Crystal	Symmetry	System	Theory	Remark	Result
the aqueous cleavage of the Si-N bond of Si(NHSiH3)3-NH2 (a cluster model of silicon nitride) by H2PO4⁻	-	3 further explicit waters, etchant at 1 mol/L, associative path	ωB97M-V/C-PCM//B3LYP-D4	this method missed its lab check; the change with temperature is unreliable; ωB97M-V's Si-N barriers are far below those from measured etch rates	common logarithm of the transition-state theory (TST) rate per bond per second in 1 molar etchant at 80 °C 4.7; common logarithm of the transition-state theory (TST) rate per bond per second in 1 molar etchant at 160 °C 4.3
Ge (germanium)	Fd$\bar{3}$m, no. 227	bismuth at a substitutional germanium site at the extrinsic stacking fault on the (111) plane, charge +1, relative to its site in the bulk	PBEsol on rescaled r²SCAN geometries (VASP)	not checked against measurements	segregation energy in a cubic-stacked layer 1.2 Å from the fault centre -0.012 eV; E$_{site}$ at d = 2.0 Å from the fault center (hexagonal layer) -0.069 eV
net ALD reaction Mo(CO)6(g) + 2 SiH3N(CH3)2(g) → MoSi2(s) + 2 H2(g) + 6 CO(g) + 2 HN(CH3)2(g)	-	-	rev-vdW-DF2	this method missed its lab check, putting depositions too far uphill	ΔE$_{rxn}$ (electronic) 3.81 eV; thermodynamic driving force as ΔG of reaction at 200 °C, each gas at 1 bar -0.85 eV; thermodynamic driving force as ΔG of reaction at 300 °C, each gas at 1 bar -1.76 eV; thermodynamic driving force as ΔG of reaction at 400 °C, each gas at 1 bar -2.67 eV
TiAl (titanium aluminide)	P4/mmm, no. 123	atomic site-swapping disorder, long-range order parameter 0.75, where 1 is ordered and 0 random	PBEsol	-	mass density 3.91 g/cc; volumetric strain with respect to the ideal crystal with an equal number of sites (error bar of at least 0.5 percentage points) 0.7 %
a-InGaZnO$_4$ cooled at a rate of 3 × 10¹² K/s	-	O atom (neighbours Ga at 1.86 Å (which has 4 O), Ga at 1.98 Å (5 O), In at 2.23 Å (5 O), In at 2.26 Å (5 O); 2.31 Å from the defect) at an O vacancy holding one H (charge +1; as H on metal; the missing O was bonded to 3 In; nearest metals In at 1.9 Å, In at 2.2 Å, In at 2.3 Å, Ga at 2.9 Å and Ga at 3.5 Å)	r²SCAN	not checked against measurements; a learned potential made the glass; without the cell's charged background, about 0.2 eV higher per unit of positive charge; with the core hole its sign may differ	initial-state O 1s core-level binding energy shift relative to the O average in the defect-free film 0.48 eV; initial-state O 1s core-level binding energy shift relative to the same atom in the defect-free structure 0.72 eV
the gas-phase dissociation CuF(OH) → CuF + OH	-	-	ωB97M-V//ωB97X-D3(BJ)	not checked against measurements; the double hybrid and the other functionals disagree	0 K bond dissociation energy 2.80 eV
atomic F adsorbed on bare C54-TiSi2(001)	-	coverage 0.64 per nm²	optB88-vdW	not checked against measurements; the thin slab distorts; the surface is metastable, as it has a lower form	energy of adsorption, negative when adsorption is favorable -5.81 eV; adsorption energy using one-half the total energy of free F$_2$ as the zero -4.70 eV
A15 GaMo$_3$	-	r2SCAN structure	PBEsol	-	ρ₀λ product (constant mean free path approximation) 13.5 ×10⁻¹⁶ Ω m²